First-principles data

* 4H-SiC, Ti-vacancy pair (Ti_Si–V_Si), 4H polytype, charge -3, spin 1/2, on the hexagonal site of Si and the quasi-cubic site of Si, about C1 symmetry: r2SCAN on HSE06 geometries spin population summed over all C atoms 0.96 electrons, spin population summed over all Si atoms 0.03 electrons, spin population summed over all Ti atoms 0.01 electrons